Calculated properties

the gas-phase ion-pair formation e⁻ + GeMe2Cl → GeMeCl⁺ + CH3⁻ + e⁻ by ωB97M-V//ωB97X-D3(BJ) (remark: not checked against measurements) → thermochemical threshold energy at 0 K 10.39 eV
surface reaction BH2N(C(CH3)(NCH3))(CH3)(ads) → Me-amd(ads) + BH2(ads) on Rh(111), Me-amd: N,N'-dimethylacetamidinate by harmonic transition-state theory on RPBE//rev-vdW-DF2 → log10 of the forward rate constant in s⁻¹ (200 °C) 5.4, log10 of the forward rate constant in s⁻¹ (300 °C) 6.8, log10 of the forward rate constant in s⁻¹ (400 °C) 7.9, log10 of the backward rate constant in s⁻¹ (300 °C, per site at unit coverages) 7.2, log10 of the reaction probability per collision from the gas (300 °C) -4.4